Crystal & Space group & Case & Theory & Remark & Ordinary weak-field Hall coefficient at 295 K (negative if electron-like) (field along a) [×10⁻¹⁰ m³/C] & Ordinary weak-field Hall coefficient at 295 K (negative if electron-like) (field along c) [×10⁻¹⁰ m³/C] & Ordinary weak-field Hall coefficient at 295 K (negative if electron-like) (averaged over directions) [×10⁻¹⁰ m³/C] \\
\hline
LuNi$_{2}$Ge$_{2}$ & I4/mmm, no. 139 & r2SCAN-relaxed structure & r²SCAN + spin-orbit coupling + Boltzmann transport with a constant mean free path & the same calculation in r2SCAN missed its lab check; the mean Hall coefficient's sign depends on the scattering that is assumed & 0.542 & -1.02 & 0.022 \\
SrNiSn$_{3}$ & I4mm, no. 107 & r2SCAN-relaxed structure & HSE06 + Boltzmann transport with a constant mean free path & the same calculation in r2SCAN missed its lab check; a component's sign depends on the scattering that is assumed & 0.927 & 0.207 & 0.687 \\